First-principles data

At the MS2 level, an indium substitutional on hafnium in HfSnS₄ (Imma) (1/4 substitution) (remark: doubtful: it includes the strain energy of another functional's geometry) shows a substitution energy of 4.2 eV.